When Li4BeSe3 in I4_1/a is calculated with HSEsol, the computed Eg^dir is 3.38 eV, the computed Eg^SOC is 3.31 eV, the calculated density is 3.33 g/cc and the formation energy with respect to competing phases is 121 meV per atom.
When Cs2ErInBr6 in C2/c is calculated with hybrid DFT (HSE06) (remark: 4f levels left out), the computed Eg^dir is 4.31 eV and the computed Eg^SOC is 4.23 eV.
When cubic GaP is calculated with hybrid DFT (HSE06), the computed Eg^dir is 2.79 eV. Experimentally, GaP (F-43m) has a smallest direct gap of 2.77 eV (298 K, spectroscopic ellipsometry).
We ran hybrid DFT (HSE06) on CuHgO2 in P2_1/c and found that its computed Eg^dir is 2.63 eV.
We ran DFT (r2SCAN) on GaRuO3 in P2/c and found that its computed Eg^dir is 0.35 eV.
We ran hybrid DFT (HSE06) on TeI2 in I4_1/amd and found that its computed Eg^dir is 1.41 eV and its computed Eg^SOC is 1.12 eV.
We ran DFT (r2SCAN) on BeB2C2 in Pmmn and found that its computed Eg^dir is 0.98 eV.
When YCoB2O6 in Pbcn (non-spin-polarized) is calculated with r2SCAN+U, the computed Eg^dir is 2.40 eV.
We ran r2SCAN+rVV10 on RhTaMoO7 in P2_1 and found that its computed Eg^dir is 0.56 eV.
When Li4SnTe4 in Cmcm is calculated with HSEsol, the computed Eg^dir is 1.75 eV, the calculated density is 4.21 g/cc and the formation energy with respect to competing phases is 42 meV per atom.
We ran hybrid DFT (HSE06) on W2MoN6 in R32 and found that its computed Eg^dir is 1.57 eV.
We ran hybrid DFT (HSE06) on Ga2TeSe2 in I4_1md and found that its computed Eg^dir is 2.65 eV.